Calculated properties

Task: estimate the r²SCAN result for MgPd₅Te (P4/mmm, #123) (wavelength: 500, thickness: 10).
Answer: lowest of the three principal plasma energies 3.00 eV, intermediate-to-maximum principal plasma frequency ratio 0.74, R(500 nm) 61 %, LSPR quality factor −ε′/ε″ (λ = 500 nm) 0.57, lightness index L* 83 and a* (redness/greenness) 0.00

Q: What does r2SCAN+rVV10 give for Sr₄Nb₃O₁₀ (I4/mmm, #139)?
A: The lowest of the three principal plasma energies is 1.49 eV, the intermediate-to-maximum principal plasma frequency ratio is 1, the flat-surface solar absorptance is 42 %, the daylight transmittance at a film thickness of 10 nm is 94 %, the LSPR quality factor −ε′/ε″ (λ = 633 nm) is 1.67 and the R(633 nm) is 63 %.

Q: What does r2SCAN+rVV10 give for Sn₅SbTe₄ (I4/m, #87) (wavelength: 633, thickness: 10)?
A: The lowest of the three principal plasma energies is 3.65 eV, the intermediate-to-maximum principal plasma frequency ratio is 0.82, the R(633 nm) is 78 %, the LSPR quality factor −ε′/ε″ (λ = 633 nm) is 0.77, the lightness index L* is 88 and the a* (redness/greenness) is 5.

Q: What does GGA-PBEsol give for Sc₃GeS₂ (Immm, #71) (wavelength: 633, thickness: 10)?
A: The lowest of the three principal plasma energies is 3.98 eV, the intermediate-to-maximum principal plasma frequency ratio is 0.90, the R(633 nm) is 43 %, the LSPR quality factor −ε′/ε″ (λ = 633 nm) is 0.00, the lightness index L* is 72 and the a* (redness/greenness) is -1.

Task: estimate the r²SCAN result for InZr₂Te₄ (P2/m, #10).
Answer: lowest of the three principal plasma energies 1.34 eV, intermediate-to-maximum principal plasma frequency ratio 0.95, flat-surface solar absorptance 64 %, daylight transmittance at a film thickness of 200 nm 1 %, LSPR quality factor −ε′/ε″ (λ = 555 nm) 0.00 and R(555 nm) 26 %

Task: estimate the r²SCAN result for AgZn3 (P-6m2) (wavelength: 633, thickness: 10).
Answer: lowest of the three principal plasma energies 8.18 eV, intermediate-to-maximum principal plasma frequency ratio 0.98, R(633 nm) 73 %, LSPR quality factor −ε′/ε″ (λ = 633 nm) 0.62, lightness index L* 89 and a* (redness/greenness) 0.00

Q: What does r2SCAN+rVV10 give for ThHf₄N₆ (Cmcm, #63)?
A: The lowest of the three principal plasma energies is 2.37 eV, the intermediate-to-maximum principal plasma frequency ratio is 0.63, the flat-surface solar absorptance is 56 %, the daylight transmittance at a film thickness of 10 nm is 79 %, the LSPR quality factor −ε′/ε″ (λ = 633 nm) is 0.00 and the R(633 nm) is 33 %.

Task: estimate the r²SCAN result for SrPtSn3 (I4mm) (wavelength: 827, thickness: 10).
Answer: lowest of the three principal plasma energies 3.83 eV, intermediate-to-maximum principal plasma frequency ratio 1, R(827 nm) 59 %, LSPR quality factor −ε′/ε″ (λ = 827 nm) 0.03, lightness index L* 79 and a* (redness/greenness) 0.00

Task: estimate the r2SCAN+rVV10 result for InSb2Te4 (R-3m) (wavelength: 633, thickness: 10).
Answer: lowest of the three principal plasma energies 2.83 eV, intermediate-to-maximum principal plasma frequency ratio 1, R(633 nm) 59 %, LSPR quality factor −ε′/ε″ (λ = 633 nm) 0.00, lightness index L* 83 and a* (redness/greenness) 0.00

Task: estimate the r2SCAN+rVV10 result for Y₂Zn₂Te (P6̄m2, #187) (wavelength: 633, thickness: 10).
Answer: lowest of the three principal plasma energies 2.07 eV, intermediate-to-maximum principal plasma frequency ratio 1, R(633 nm) 31 %, LSPR quality factor −ε′/ε″ (λ = 633 nm) 0.00, lightness index L* 58 and a* (redness/greenness) 8

Task: estimate the GGA-PBEsol result for CaTaN₂ (R3̄m, #166) (wavelength: 633, thickness: 10).
Answer: lowest of the three principal plasma energies 4.13 eV, intermediate-to-maximum principal plasma frequency ratio 1, spectral width of the transparent region above the lowest plasmon frequency 0.00 eV, R(633 nm) 28 %, LSPR quality factor −ε′/ε″ (λ = 633 nm) 0.00 and lightness index L* 60

Q: What does r²SCAN give for SrMgN (Cmcm, #63)?
A: The lowest of the three principal plasma energies is 0.81 eV, the intermediate-to-maximum principal plasma frequency ratio is 0.89, the flat-surface solar absorptance is 60 %, the daylight transmittance at a film thickness of 10 nm is 80 %, the LSPR quality factor −ε′/ε″ (λ = 633 nm) is 0.00 and the R(633 nm) is 3 %.

Task: estimate the r²SCAN result for MnPtSb (F-43m).
Answer: lowest of the three principal plasma energies 5.29 eV, intermediate-to-maximum principal plasma frequency ratio 1, flat-surface solar absorptance 50 %, daylight transmittance at a film thickness of 10 nm 46 %, LSPR quality factor −ε′/ε″ (λ = 633 nm) 0.00 and R(633 nm) 25 %

Q: What does r²SCAN give for BaScO₃ (Pm3̄m, #221)?
A: The lowest of the three principal plasma energies is 2.52 eV, the intermediate-to-maximum principal plasma frequency ratio is 1, the flat-surface solar absorptance is 69 %, the daylight transmittance at a film thickness of 10 nm is 92 %, the LSPR quality factor −ε′/ε″ (λ = 633 nm) is 0.00 and the R(633 nm) is 11 %.

Task: estimate the r²SCAN result for IrWO6 (P21/c).
Answer: lowest of the three principal plasma energies 0.14 eV, intermediate-to-maximum principal plasma frequency ratio 0.97, flat-surface solar absorptance 58 %, daylight transmittance at a film thickness of 10 nm 53 %, LSPR quality factor −ε′/ε″ (λ = 633 nm) 0.00 and R(633 nm) 23 %

Q: What does GGA-PBEsol give for La₄In₂O (I4/mmm, #139) (wavelength: 633, thickness: 10)?
A: The lowest of the three principal plasma energies is 2.36 eV, the intermediate-to-maximum principal plasma frequency ratio is 0.83, the R(633 nm) is 54 %, the LSPR quality factor −ε′/ε″ (λ = 633 nm) is 0.28, the lightness index L* is 78 and the a* (redness/greenness) is -1.

Q: What does GGA-PBEsol give for MgHf₃N₄ (Pm3̄m, #221) (wavelength: 633, thickness: 10)?
A: The lowest of the three principal plasma energies is 6.64 eV, the intermediate-to-maximum principal plasma frequency ratio is 1, the spectral width of the transparent region above the lowest plasmon frequency is 0.00 eV, the R(633 nm) is 48 %, the LSPR quality factor −ε′/ε″ (λ = 633 nm) is 0.63 and the lightness index L* is 73.

Task: estimate the GGA-PBEsol result for Cu₃TiTe₄ (P4̄3m, #215) (wavelength: 633, thickness: 10).
Answer: lowest of the three principal plasma energies 2.46 eV, intermediate-to-maximum principal plasma frequency ratio 1, R(633 nm) 46 %, LSPR quality factor −ε′/ε″ (λ = 633 nm) 0.00, lightness index L* 71 and a* (redness/greenness) 2

Task: estimate the r²SCAN result for Ho₃TlN (Pm3̄m, #221).
Answer: lowest of the three principal plasma energies 3.30 eV, intermediate-to-maximum principal plasma frequency ratio 1, flat-surface solar absorptance 51 %, daylight transmittance at a film thickness of 10 nm 21 %, LSPR quality factor −ε′/ε″ (λ = 633 nm) 0.00 and R(633 nm) 58 %

Q: What does r²SCAN give for Y₄CI₅ (C2/m, #12)?
A: The lowest of the three principal plasma energies is 0.46 eV, the intermediate-to-maximum principal plasma frequency ratio is 0.43, the flat-surface solar absorptance is 73 %, the daylight transmittance at a film thickness of 10 nm is 66 %, the LSPR quality factor −ε′/ε″ (λ = 633 nm) is 0.00 and the R(633 nm) is 27 %.

Task: estimate the r²SCAN result for LaReN₃ (R3̄c, #167).
Answer: lowest of the three principal plasma energies 5.30 eV, intermediate-to-maximum principal plasma frequency ratio 0.98, flat-surface solar absorptance 52 %, daylight transmittance at a film thickness of 10 nm 34 %, LSPR quality factor −ε′/ε″ (λ = 633 nm) 0.00 and R(633 nm) 33 %

Q: What does GGA-PBEsol give for Bi₅Cu₄S₁₀ (C2/m, #12) (wavelength: 555, thickness: 200)?
A: The lowest of the three principal plasma energies is 0.64 eV, the intermediate-to-maximum principal plasma frequency ratio is 0.83, the R(555 nm) is 46 %, the LSPR quality factor −ε′/ε″ (λ = 555 nm) is 0.00, the lightness index L* is 73.5 and the a* (redness/greenness) is 0.00.

Task: estimate the GGA-PBEsol result for LaGa₂ (P6/mmm, #191) (wavelength: 555, thickness: 200).
Answer: lowest of the three principal plasma energies 3.33 eV, intermediate-to-maximum principal plasma frequency ratio 1, R(555 nm) 45 %, LSPR quality factor −ε′/ε″ (λ = 555 nm) 0.00, lightness index L* 73.9 and a* (redness/greenness) 1

Task: estimate the GGA-PBEsol result for CaY₂O₂ (I4/mmm, #139) (wavelength: 1550, thickness: 10).
Answer: lowest of the three principal plasma energies 1.16 eV, intermediate-to-maximum principal plasma frequency ratio 1, spectral width of the transparent region above the lowest plasmon frequency 0.00 eV, R(1550 nm) 76 %, LSPR quality factor −ε′/ε″ (λ = 1550 nm) 1.71 and lightness index L* 65